Computed values

We ran PBEsol on tetragonal Zr₃Sc₃Ru₂Pd₄ [I4/mmm, No. 139] and found that its density of states within about 0.4 eV of the Fermi level is 0.682 states/eV per atom.

When tetragonal BaSrCuO₂Se [I4/mmm, No. 139] (+0.5% isotropic strain within the (001) plane) is calculated with HSE06, the density of states within about 0.4 eV of the Fermi level is 0.233 states/eV per atom, the energy relative to the unstrained cell is 0.616 meV/atom and the mean in-plane stress, positive in tension is 1.015 GPa.

We ran HSE06 on monoclinic Al₃InPAs₃ [Cm, No. 8] and found that its density of states within about 0.4 eV of the Fermi level is 0.305 states/eV per atom and its energy of mixing from In4PAs3 and Al4PAs3 in the C2/m structure is 20.68 meV/atom.

When trigonal CrCoSe₂ [P3̄1m, No. 162] is calculated with PBEsol (remark: doubtful), the density of states within about 0.4 eV of the Fermi level is 0.695 states/eV per atom, the spin polarisation near the Fermi level is 28.09 %, the shear modulus (Hill average) is 37.38 GPa, the Young's modulus (Hill average) is 99.33 GPa, the elastic constant C11 is 139.1 GPa and the elastic constant C12 is 75.90 GPa.

When orthorhombic Pr₂CoCu₃B₄ [C222, No. 21] is calculated with HSE12s, the density of states within about 0.4 eV of the Fermi level is 0.377 states/eV per atom, the spin polarisation near the Fermi level is 22.28 % and the largest spin moment on one atom is 1.981 μB.

We ran HSE06 on Sc3CoAl3Ge2 [P-62m] and found that its density of states within about 0.4 eV of the Fermi level is 0.237 states/eV per atom.

When trigonal Ba₃Sc₂ZrO₉ [P3̄m1, No. 164] (+4.5% biaxial strain in (112̄0), no Poisson relaxation) is calculated with r2SCAN, the density of states within about 0.4 eV of the Fermi level is 0.825 states/eV per atom and the mean in-plane stress, positive in tension is 11.46 GPa.

When trigonal MnBiSbO₆ [P312, No. 149] is calculated with PBEsol, the density of states within about 0.4 eV of the Fermi level is 0.242 states/eV per atom, the spin polarisation near the Fermi level is 48.25 % and the largest spin moment on one atom is 2.830 μB.

When Ga3AlNSb2As [Pm] is calculated with PBEsol, the density of states within about 0.4 eV of the Fermi level is 0.148 states/eV per atom, the highest zone-centre vibration of the computed cell is 520.1 cm⁻¹ and the energy of mixing from Ga3AlNAs3 and Ga3AlNSb3 in the Pm structure is -6.227 meV/atom.

We ran r2SCAN on monoclinic Ge₅C [P2₁, No. 4] (uniaxial strain ∥ [010]: +4.5%, transverse dimensions constant) and found that its density of states within about 0.4 eV of the Fermi level is 0.234 states/eV per atom, its energy relative to the unstrained cell is 9.403 meV/atom and its uniaxial stress, positive in tension is 3.306 GPa.

When Hf2VPd2 [I4/mmm] is calculated with HSE06, the density of states within about 0.4 eV of the Fermi level is 0.346 states/eV per atom, the spin polarisation near the Fermi level is -9.85 % and the largest spin moment on one atom is 2.494 μB.

We ran PBEsol on orthorhombic TaVNb₂W₂C₆ [Amm2, No. 38] and found that its density of states within about 0.4 eV of the Fermi level is 0.463 states/eV per atom, its shear modulus (Hill average) is 215.9 GPa, its Young's modulus (Hill average) is 536.4 GPa, its highest zone-centre vibration of the computed cell is 684.1 cm⁻¹, its Poisson's ratio (Hill average) is 0.242 and its longitudinal speed of sound in a polycrystal is 7.458 km/s.

We ran PBEsol on monoclinic ScFePt₂ [C2/m, No. 12] and found that its density of states within about 0.4 eV of the Fermi level is 0.789 states/eV per atom, its spin polarisation near the Fermi level is -77.10 % and its largest spin moment on one atom is 2.701 μB.

We ran PBEsol+SOC on tetragonal Ba₃Mn₂S₆ [I4/mmm, No. 139] and found that its density of states within about 0.4 eV of the Fermi level is 0.334 states/eV per atom, its largest spin moment on one atom is 3.598 μB and its largest orbital moment on one atom, in size is 0.002 μB.

We ran HSE06 on tetragonal Nb₂Ni₃RhAl₆ [I4mm, No. 107] (at a pressure of 10 GPa) and found that its density of states within about 0.4 eV of the Fermi level is 0.340 states/eV per atom.

When tetragonal Co₂CuIn [P4/mmm, No. 123] is calculated with PBEsol (remark: doubtful: it relaxed to a cell whose proportions differ from the given one's by over 8%), the density of states within about 0.4 eV of the Fermi level is 1.277 states/eV per atom, the spin polarisation near the Fermi level is -71.25 %, the highest zone-centre vibration of the computed cell is 272.2 cm⁻¹ and the largest spin moment on one atom is 1.202 μB.

We ran r2SCAN on triclinic Mg₃Hf₄Zr₂N₃ [P1̄, No. 2] and found that its density of states within about 0.4 eV of the Fermi level is 0.510 states/eV per atom and its highest zone-centre vibration of the computed cell is 520.4 cm⁻¹.

When monoclinic Zr₂TiSnS₆Se₂ [Cm, No. 8] is calculated with rVV10, the density of states within about 0.4 eV of the Fermi level is 0.170 states/eV per atom, the shear modulus (Hill average) is 19.28 GPa, the Young's modulus (Hill average) is 49.05 GPa, the highest zone-centre vibration of the computed cell is 327.1 cm⁻¹ and the Poisson's ratio (Hill average) is 0.272.

We ran PBEsol on trigonal Mg₂CdZn₃Te₆ [P3m1, No. 156] and found that its density of states within about 0.4 eV of the Fermi level is 0.375 states/eV per atom.

When monoclinic Ga₂Al₄N₅As [Cm, No. 8] is calculated with SOGGA11, the density of states within about 0.4 eV of the Fermi level is 0.051 states/eV per atom.

When trigonal Zr₃Hf₂NbN₆ [P3m1, No. 156] is calculated with HSEsol, the density of states within about 0.4 eV of the Fermi level is 0.283 states/eV per atom.

We ran PBEsol on pyrite-type NiS₂ and found that its density of states within about 0.4 eV of the Fermi level is 0.697 states/eV per atom, its shear modulus (Hill average) is 50.01 GPa, its Young's modulus (Hill average) is 132.4 GPa, its elastic constant C11 is 177.7 GPa, its elastic constant C12 is 98.70 GPa and its elastic constant C44 is 58.54 GPa.

When rhombohedral B₅Al₂P₄As₃ [R3m, No. 160] is calculated with PBEsol, the density of states within about 0.4 eV of the Fermi level is 0.121 states/eV per atom, the shear modulus (Hill average) is 60.41 GPa, the Young's modulus (Hill average) is 153.8 GPa, the elastic constant C11 is 194.1 GPa, the elastic constant C12 is 31.04 GPa and the elastic constant C13 is 81.41 GPa.

We ran rev-vdW-DF2 on tetragonal SrCaRu₂SiGe [P4mm, No. 99] and found that its density of states within about 0.4 eV of the Fermi level is 0.460 states/eV per atom and its energy of mixing from SrCaRu2Ge2 and SrCaRu2Si2 in the P4mm structure is -4.742 meV/atom.